| formula | space group | theory | average interband contribution to Im(ε) in the 800–2500 nm range |
|---|---|---|---|
| intermetallic Pd3InAl | P21/m, monoclinic | r²SCAN | 40 |
| intermetallic Nb2Zn2Al | Cmmm, orthorhombic | r²SCAN | 33 |
| Zr3IrPtAuZn3 | P-6, hexagonal | r²SCAN | 38 |
| HfZrAsP | P63mc | r²SCAN | 34 |